DFT results

crystal & symmetry & theory & remark & energy of mixing from NbTiGe and ZrTiGe in the I4/mmm structure [meV/atom] \\
\hline
zirconium niobium titanium germanide (Zr3NbTi4Ge4) & Amm2, orthorhombic & HISS & doubtful: this method may have relaxed the cell to another structure than the given one & 3.816 \\